DFT results

N<sub>5</sub>Ta<sub>4</sub>Ti(01-18) slab (#166)
functional: r2SCAN
surface energy: 2.5 J m⁻²

Ge<sub>3</sub>Lu<sub>4</sub>(310) slab (#220)
functional: r2SCAN
surface energy: 1.4 J m⁻²

CaCuN (#131)
functional: r2SCAN
ρ: 4.31 g/cm³
energy relative to competing phases: -62 meV/atom
atomization energy per atom: 4.25 eV/atom

Sr2Ca4PbSiO2 (I4/mmm)
functional: r2SCAN
net spin moment: 0.0 μB/atom

In<sub>2</sub>O<sub>5</sub>Ti(011) slab (#63)
functional: r2SCAN
surface energy: 0.9 J m⁻²

K<sub>27</sub>Li<sub>5</sub>Si<sub>32</sub> (#1)
functional: DD-r2SCANH
DD-r²SCANH E<sub>g</sub>(min. direct) − E<sub>g</sub>(fundamental): 0.05 eV

InLaS<sub>2</sub> (#194)
functional: HSE06
calculated band gap E<sub>g</sub>: 1.9 eV

BWZn (#63)
functional: r2SCAN
V/N: 12 Å^3/atom

Bi8InSe12 (P-3m1)
functional: r2SCAN+rVV10
K<sub>0</sub>: 30 GPa

AgHfRbS<sub>2</sub>Se (#11)
functional: r2SCAN
V/N: 25 Å^3/atom

AlCdLiTe<sub>3</sub> (#20)
functional: r2SCAN+rVV10
calculated band gap E<sub>g</sub>: 2.3 eV

CrLu<sub>2</sub>O<sub>6</sub> (#15)
functional: r2SCAN
enthalpy of formation: -2.9 eV/atom